Calculated properties

Ti$_2$Ir$_2$SiGe [#187]
functional: r2SCAN
elastic tensor component C$_{33}$: 349.7 GPa
elastic tensor component C$_{44}$: 69.43 GPa
Poisson's ratio (Hill): 0.324
isotropic aggregate V$_P$: 5.489 km/s
isotropic aggregate V$_S$: 2.803 km/s
Debye temperature (elastic): 382.2 K

BaP$_3$ [#12]
functional: r2SCAN
formation energy per atom: -0.84 eV/atom

Ag$_2$B$_2$SSe$_3$ [#5], (100) surface, 9.0 Å slab
functional: vdW-DF-cx
CBM depth below vacuum: 3.84 eV

Hf$_5$C$_3$Sn$_2$ [#12], C-site P (site 2 of 2), 1 out of 9
functional: optPBE-vdW
density of states within about 0.4 eV of the Fermi energy: 0.325 states/eV per atom

SrCa3Ge2O8 [Amm2]
functional: PBEsol
remark: doubtful: it relaxed to a cell whose proportions differ from the given one's by over 8%
calculated energy band gap: 3.08 eV

PbGe2Se3 [Cmcm]
functional: HSE12s
remark: doubtful: the cell and its end members may not have kept one structure
enthalpy of mixing ΔH$_{mix}$ from the P63/mmc end members PbSe and GeSe: 19.51 meV per atom

YbPdPb [#189], (10-10) surface, 20.3 Å slab
functional: HSE12s
remark: doubtful
density of states within about 0.2 eV of the Fermi energy: 0.411 states/eV per atom

As$_2$Se$_3$ [#164], sheet, number of layers: 3
functional: rVV10
CBM depth below vacuum: 5.00 eV

tetragonal YSi$_2$, Y-site Sc, 1 out of 10
functional: r2SCAN
substitution energy E$_{sub}$: 0.69 eV

Sr$_4$S$_3$ [#166], (10-11) surface, 7.3 Å slab
functional: HSE06
work function φ: 3.32 eV

BaMgY$_2$O$_5$ [#71], (100) surface, 5.6 Å slab
functional: TPSS
IP: 3.73 eV

Sc$_4$RuCu$_2$Ga [#166]
functional: WC
density of states within about 0.4 eV of the Fermi energy: 0.619 states/eV per atom

ScHf3N4 [Pm-3m]
functional: HSE06
density of states within about 0.4 eV of the Fermi energy: 0.236 states/eV per atom

TiPtAuCu [#119], (100) surface, 7.8 Å slab
functional: r2SCAN+SOC
calculated energy band gap: 0.00 eV

LaYPS [#160], neutral Y self-interstitial, 52-atom cell, μ$_i$ = μ$_i$(pure element)
functional: HSE06
remark: doubtful: it includes the strain energy of another functional's geometry
ΔE$_f$: 4.96 eV

SnTe5, (100) film, about 11 Å thick, with S for the outermost Te
functional: r2SCAN
calculated energy band gap: 0.00 eV

La$_3$Au$_4$Sn$_2$ [#12], (010) surface, 7.0 Å slab
functional: r2SCAN
surface energy σ: 1.13 J/m2

Ba$_3$NiSb$_2$O$_9$ [#164], neutral Cu interstitial defect, 30-atom cell, μ$_i$ = μ$_i$(pure element)
functional: BEEF-vdW
remark: doubtful: it includes the strain energy of another functional's geometry
ΔE$_f$: 3.39 eV

Mg$_2$SeTe [#166], (11-20) surface, 10.0 Å slab
functional: SCAN
remark: doubtful: it includes the strain energy of another functional's geometry
surface energy σ: 0.66 J/m2

antifluorite Mg$_2$C, (111) surface, 15.7 Å slab
functional: WC
CBM depth below vacuum: 2.17 eV

AgAlSe$_2$ [#156], (11-20) surface, 7.4 Å slab
functional: r2SCAN
CBM depth below vacuum: 3.48 eV

Ag$_2$NiO$_2$ [#166], O-site N, 7.14% N doping
functional: mBEEF
density of states within about 0.4 eV of the Fermi energy: 0.319 states/eV per atom
max. atomic spin moment m$_s$: 0.928 μB

Ta$_3$Mo$_4$ [#166], (10-11) surface, 11.4 Å slab
functional: PET-MAD-S 1.6 (machine-learned potential)
surface energy σ: 3.38 J/m2

CoAg [P-3m1], (10-10) surface, 9.3 Å film
functional: HSE06
work function φ: 4.43 eV